Simulation summary

At the PBEsol level, diffusion of the pair of substitutional Cl and a vacancy on Si sites along the (103)[010] symmetric tilt grain boundary in C11b WSi2 (remark: not checked against measurements) shows an energy of the defect at the boundary minus that of the same defect in bulk WSi2 of -1.68 eV.